Computed values

According to MACE-MPA-0 (machine-learned potential), VWO5 (vanadium tungsten oxide) (space group #15) (remark: doubtful: it relaxed to a cell whose proportions differ from the given one's by over 8%; without LO-TO splitting) has an ω_max(Γ) of 741 1/cm.

According to PBEsol, intermetallic MgIn2 (space group #139) (+1.5% strain applied along the [110] axis) (remark: without LO-TO splitting) has an ω_max(Γ) of 184 1/cm.